At the PBE0@PBE level, ordered Hf₀.₅Zr₀.₅O₂ (I4̄m2, no. 119) shows a calculated direct band gap of 7.005 eV.
According to PBEsol, ordered Cd₀.₅Hg₀.₅Se₀.₅Te₀.₅ (P3m1, no. 156) (+4.5% shear strain between [0001] and [11-20]) has a strain energy of 2.023 meV atom⁻¹ and a shear stress component of 0.446 GPa.